Simulation summary

[rev-vdW-DF2] a 5-layer stack of WS2 in AbA CaC BcB CbC BcB stacking, sites lettered from the bottom, anions in capitals (remark: not checked against measurements): valence band edge Ev relative to the vacuum above the top surface = -5.329 eV, EC − E_vac,top = -4.285 eV
[rev-vdW-DF2] 7-layer-thick WSe2 film stacked AbA-BcB-CaC-AbA-BcB-CaC-AbA, sites labeled bottom to top, uppercase for anions and lowercase for cations (remark: not checked against measurements): valence band edge Ev relative to the vacuum above the top surface = -5.166 eV, EC − E_vac,top = -4.259 eV
[optB86b-vdW] a 5-layer stack of BN in Ab Bc Ca Bc Ab stacking, sites lettered from the bottom, anions in capitals (remark: not checked against measurements): valence band edge Ev relative to the vacuum above the top surface = -6.008 eV, EC − E_vac,top = -1.889 eV
[r2SCAN+rVV10] a parallel bilayer of SnSe2 on GaSe in AbbA CaB stacking, sites lettered from the bottom, anions in capitals, strained to a common lattice (remark: not checked against measurements): E_VBM relative to the top-surface vacuum level, at k = Γ + 0.21(K − Γ) = -5.922 eV, VBM weight on layer 1 from the bottom = 88 %, VBM weight on layer 2 from the bottom = 12 %, conduction band edge at M with respect to the vacuum level above the slab = -5.222 eV, layer 1 character of the conduction-band minimum (bottom layer = 1) = 1 %, layer 2 character of the conduction-band minimum (bottom layer = 1) = 99 %
[DFT-LDA] AbA-BcB-CaC-BcB stacked 4L MoSe2, sites labeled bottom to top, uppercase for anions and lowercase for cations (remark: not checked against measurements): valence band edge Ev relative to the vacuum above the top surface = -5.158 eV, EC − E_vac,top = -4.313 eV
[optB86b-vdW] bilayer of α-In2Se3-type Ga2Se3 (fourfold side down) in AbBcA CaAbC stacking, sites labeled bottom to top, uppercase for anions and lowercase for cations (remark: not checked against measurements; rough, as the gap is nearly or fully closed): valence band edge Ev relative to the vacuum above the top surface = -6.141 eV, EC − E_vac,top = -6.092 eV
[r2SCAN+rVV10] an antiparallel bilayer of HfS2 in AbC AcB stacking, at +2% biaxial strain, sites lettered from the bottom, anions in capitals (remark: not checked against measurements): energy of the valence band top at the Gamma point measured from the vacuum level above = -6.834 eV, VBM weight on layer 1 from the bottom = 57 %, VBM weight on layer 2 from the bottom = 43 %, conduction band edge at M with respect to the vacuum level above the slab = -5.034 eV, layer 1 character of the conduction-band minimum (bottom layer = 1) = 38 %, layer 2 character of the conduction-band minimum (bottom layer = 1) = 62 %
[DFT-LDA] PtSe2 on SnS2 (antiparallel heterobilayer, AbC BaC stacking), site letters run upward, cations lowercase and anions uppercase, layers constrained to equal in-plane lattice constants (remark: not checked against measurements; rough, as the gap is nearly or fully closed): valence band edge Ev relative to the vacuum above the top surface = -5.787 eV, EC − E_vac,top = -5.670 eV